Computed values

substitutional vanadium at the Mo site with an adjacent H adatom in free-standing monolayer 2H-MoTe2; r²SCAN+rVV10 (remark: the same atoms are lower as another defect; not checked against measurements); binding energy (positive if they attract) (between neutral defects) 1.06 eV
zirconium trialuminide in I4/mmm, aluminum–zirconium divacancy, Al3Zr-type structure; r²SCAN (remark: not checked against measurements); binding energy (positive if they attract) (Al vacancy and Zr vacancy) 0.12 eV
C on S's site beside C on S's site in the same plane in free-standing monolayer 2H-MoS2; HSE06 (remark: not checked against measurements); binding energy (positive if they attract) (between neutral defects) 0.04 eV
C on B's site beside P on N's site in free-standing monolayer h-BN; HSE06 (remark: depends on the cell's size; not checked against measurements); binding energy (positive if they attract) (between neutral defects) 1.05 eV
Os2Al3 in I4/mmm, Os on Al's site paired with one Al vacancy; r²SCAN (remark: not checked against measurements; its lowest form is Os vacancy plus 2 × Os on Al's site; uses lower magnetic states in which it wasn't relaxed); binding energy (positive if they attract) (Os vacancy and 2 × Os on Al's site) 1.25 eV
monolayer 2H-WSe2:V (free-standing), V on the W site with an adjacent vacancy of Se; rev-vdW-DF2 (remark: a carrier spreads over the cell; not checked against measurements); binding energy (positive if they attract) (between neutral defects) -0.02 eV
diplatinum silicide in I4/mmm, substitutional Si on the Pt sublattice paired with a single Pt vacancy; RPBE (remark: not checked against measurements); binding energy (positive if they attract) (Pt vacancy and Si on Pt's site) 0.40 eV
Cu2Al3 in P-3m1, substitutional Cu on the Al sublattice paired with a single Al vacancy; PBEsol (remark: not checked against measurements; its lowest form is Cu vacancy plus 2 × Cu on Al's site); binding energy (positive if they attract) (Cu vacancy and 2 × Cu on Al's site) 0.37 eV
ditantalum silicide in I4/mcm, tantalum–silicon divacancy; RPBE (remark: not checked against measurements); binding energy (positive if they attract) (Si vacancy and Ta vacancy) 0.12 eV
Re2Al in I4/mmm, substitutional Re on the Al sublattice paired with a single Al vacancy; r²SCAN (remark: not checked against measurements; uses lower magnetic states in which it wasn't relaxed); binding energy (positive if they attract) (Al vacancy and Re on Al's site) 0.24 eV
Al3Y in P6_3/mmc, substitutional Y on the Al sublattice paired with a single Al vacancy; r²SCAN (remark: not checked against measurements); binding energy (positive if they attract) (Al vacancy and Y on Al's site) 0.98 eV
vanadium trialuminide in I4/mmm, paired Al and V vacancies, tetragonal D0_22-ordered, space group I4/mmm (No. 139); RPBE (remark: not checked against measurements; uses lower magnetic states in which it wasn't relaxed); binding energy (positive if they attract) (Al vacancy and V vacancy) 0.21 eV
Al2Ti in Cmmm, Ti on Al's site paired with one Al vacancy, with the a axis shorter than b; PBEsol (remark: not checked against measurements); binding energy (positive if they attract) (Al vacancy and Ti on Al's site) 0.15 eV
OsAl in Pm-3m, Al vacancy; RPBE (remark: not checked against measurements; its lowest form is Os vacancy plus Os on Al's site; uses lower magnetic states in which it wasn't relaxed); binding energy (positive if they attract) (Os vacancy and Os on Al's site) 0.42 eV
V_S–C_S vacancy–substitution complex, coplanar, in isolated monolayer 2H-WS2; r²SCAN+rVV10 (remark: not checked against measurements); binding energy (positive if they attract) (between neutral defects) -0.05 eV
palladium monosilicide in Pnma, substitutional Pd on the Si sublattice paired with a single Si vacancy; RPBE (remark: not checked against measurements); binding energy (positive if they attract) (Si vacancy and Pd on Si's site) -0.15 eV